Simulation summary

## HfRu on top of 6H-SiC(000-1)
r²SCAN results
areal energy density of the interface: 2.06 J/m²

## Ba0.5Sr0.5Zr0.25Sn0.75O3/KNb0.5Ta0.5O3 heterojunction (substrate: PrScO3(001))
a dielectric-dependent hybrid with spin–orbit coupling results
valence band offset ΔEv (positive if lower in the second layer): -0.421 eV
computed band gap Eg of the first layer: 5.179 eV
computed band gap Eg of the second layer: 3.208 eV